Crystal & Space group & System & Functional & Remark & Result \\
\hline
Ti12In2TlSn & P-6m2 & +2.25% uniaxial strain along [0001], other dimensions held & r²SCAN+SOC & - & density of states within about 0.4 eV of the Fermi energy 1.082 states/eV per atom \\
InSbSe$_{2}$Te & R3m, rhombohedral & - & PET-OMat-S+D3(BJ) (machine-learned potential) & - & heat of formation -0.3 eV/atom \\
Mo2STe3 & P3m1 & +1% biaxial strain in the (0001) plane & GW (G0W0@PBE) & - & calculated band gap 0.5 eV \\
VNiAs$_{2}$ & Pmn2$_{1}$, orthorhombic & +1.6% uniaxial strain along [100], other dimensions held & DFT (PBE) & - & density of states within about 0.2 eV of the Fermi energy 0.495 states/eV per atom; spin polarisation of the electronic states near the Fermi level -52.05 %; highest spin magnetic moment among all atomic sites 1.049 μB \\
Nb$_{2}$O$_{5}$ & Pmmn, orthorhombic & - & r2SCAN meta-GGA & - & hole effective mass (harmonic mean over directions) 2.135 m_e \\
RuMnO4 & C2/m & - & PBE+U & - & unit-cell parameter a 10.42 Å; lattice constant b 9.582 Å; lattice parameter c 7.134 Å; lattice parameter β (conventional cell) 104.5 degrees \\
ordered Hg$_{0.5}$Zn$_{0.5}$S$_{0.5}$Se$_{0.5}$ & R3m, rhombohedral & -3.6% uniaxial strain along [0001] & DFT-LDA & without LO-TO splitting & top zone-centre optical mode 309 cm⁻¹ \\
PdCo & P-6m2, hexagonal & -1.2% uniaxial strain along [11-20] & PET-OMat-S (machine-learned potential) & - & cell volume per atom 13 Å³ per atom \\